Computed values

Within r2SCAN, tetragonal Mg<sub>2</sub>Rh<sub>2</sub>Al in I4/mmm, tetragonal is found to have a density of 6.08 g/cm³, an energy above competing phases of -1 meV/atom, a cohesive energy of 4.32 eV/atom and a states at Fermi level of 0.18 per eV per atom.
Within r2SCAN, rhombohedral Mg<sub>2</sub>AlB<sub>5</sub> in R-3m, rhombohedral is found to have a density of 2.76 g/cm³, an energy above competing phases of 9 meV/atom, a cohesive energy of 4.90 eV/atom and a states at Fermi level of 0.20 per eV per atom.
Within PBEsol, calcite-type scandium borate is found to have a density of 3.47 g/cm³ and an energy above competing phases of 20 meV/atom. In experiments on it, the density is 3.45 g/cm³ (calcite type).
Within r2SCAN, tetragonal Li<sub>2</sub>Ni<sub>3</sub>Al<sub>2</sub> in I4/mmm, tetragonal is found to have a density of 4.62 g/cm³, a cohesive energy of 3.85 eV/atom and a states at Fermi level of 0.358 per eV per atom.
Within OFR2, cubic IrPd<sub>3</sub>Pt<sub>4</sub>Si<sub>4</sub> in P-43m, cubic is found to have a density of 12.90 g/cm³ and a states at Fermi level of 0.36 per eV per atom.
Within r2SCAN, orthorhombic SrSi<sub>4</sub>O<sub>9</sub> in Pbcm, orthorhombic is found to have a density of 2.92 g/cm³, an energy above competing phases of 40 meV/atom and a cohesive energy of 6.33 eV/atom.
Within r2SCAN, PtTi4Te8 in P-3m1 is found to have a density of 6.94 g/cm³, an energy above competing phases of 78 meV/atom, a cohesive energy of 4.01 eV/atom and a states at Fermi level of 0.44 per eV per atom.
Within r2SCAN, orthorhombic BaF2 in Pnma is found to have a density of 5.43 g/cm³, an energy above competing phases of 20 meV/atom and a cohesive energy of 5.43 eV/atom. In experiments on it, the density is 5.409 g/cm³ (orthorhombic). In experiments on BaF2 (Fm-3m), the cohesive energy is 367.4 kcal/mol.
Within r²SCAN+rVV10, monoclinic Hf<sub>2</sub>N<sub>2</sub>Te in P2<sub>1</sub>/m, monoclinic is found to have a density of 9.51 g/cm³, an energy above competing phases of -24 meV/atom and a cohesive energy of 6.80 eV/atom.
Within r2SCAN, hexagonal Tb<sub>3</sub>H<sub>5</sub>Se<sub>2</sub> in P6<sub>3</sub>/mmc, hexagonal is found to have a density of 7.64 g/cm³ and an energy above competing phases of -4 meV/atom.
Cu6RuV8ReO32 in C2/m was studied in r²SCAN+U+rVV10, where its density equals 5.26 g/cm³ and its states at Fermi level equals 0.034 per eV per atom.
monoclinic SrBiGe(OH)Se<sub>3</sub> in C2/m, monoclinic was studied in r²SCAN+rVV10, where its density equals 5.64 g/cm³, its energy above competing phases equals 113 meV/atom and its cohesive energy equals 3.78 eV/atom.
Within r2SCAN, LiYb6Cu22 in Fm-3m is found to have a density of 9.22 g/cm³, an energy above competing phases of 36 meV/atom, a cohesive energy of 3.57 eV/atom and a states at Fermi level of 0.61 per eV per atom.
Within r²SCAN+rVV10, cubic Sr<sub>4</sub>Al<sub>6</sub>O<sub>12</sub>S in I-43m, cubic is found to have a density of 3.09 g/cm³, an energy above competing phases of 23 meV/atom and a cohesive energy of 6.19 eV/atom.
Within r2SCAN, LiZn5Ti12O30 in Cm is found to have a density of 4.19 g/cm³, an energy above competing phases of 55 meV/atom and a cohesive energy of 6.00 eV/atom.
Within r2SCAN, trigonal Ba<sub>3</sub>Zr<sub>8</sub>N<sub>12</sub> in P-3m1, trigonal is found to have a density of 6.32 g/cm³, a cohesive energy of 6.41 eV/atom and a states at Fermi level of 0.17 per eV per atom.
tetragonal BaSrH<sub>4</sub> in P4/mmm, tetragonal was studied in r2SCAN, where its density equals 3.35 g/cm³, its energy above competing phases equals 47 meV/atom and its cohesive energy equals 2.80 eV/atom.
tetragonal yttrium platinum borocarbide in I4/mmm, tetragonal was studied in r2SCAN, where its density equals 11.04 g/cm³, its energy above competing phases equals 63 meV/atom, its cohesive energy equals 6.59 eV/atom and its states at Fermi level equals 0.37 per eV per atom.
hexagonal InAl<sub>3</sub>P<sub>4</sub> in P6<sub>3</sub>mc, hexagonal was studied in r2SCAN, where its density equals 3.05 g/cm³, its energy above competing phases equals 11 meV/atom and its cohesive energy equals 3.98 eV/atom.
Within r2SCAN, cubic trinickel tetrasulfide in Fd-3m, cubic is found to have a density of 4.84 g/cm³, an energy above competing phases of -23 meV/atom, a cohesive energy of 4.17 eV/atom and a states at Fermi level of 0.41 per eV per atom. As measured, it has a density of 4.77 g/cm³ (polydymite).
tetragonal Ba<sub>2</sub>Sc<sub>8</sub>Pd<sub>7</sub>Sb<sub>8</sub>S<sub>2</sub> in P-4m2, tetragonal was studied in r2SCAN, where its density equals 6.37 g/cm³, its energy above competing phases equals 35 meV/atom, its cohesive energy equals 4.68 eV/atom and its states at Fermi level equals 0.08 per eV per atom.
orthorhombic Ba<sub>4</sub>La<sub>2</sub>Fe<sub>3</sub>CrO<sub>12</sub>F<sub>2</sub> in Pmma, orthorhombic was studied in r²SCAN+U, where its density equals 6.24 g/cm³ and its energy above competing phases equals 8 meV/atom.
triclinic Ni<sub>3</sub>OsAs<sub>4</sub>Se<sub>4</sub> in P1, triclinic was studied in OFR2, where its density equals 8.16 g/cm³ and its states at Fermi level equals 0.53 per eV per atom.
Within r²SCAN+rVV10, tetragonal Al<sub>4</sub>GeSb<sub>2</sub>Te in I-42m, tetragonal is found to have a density of 4.11 g/cm³, an energy above competing phases of 5 meV/atom and a cohesive energy of 3.63 eV/atom.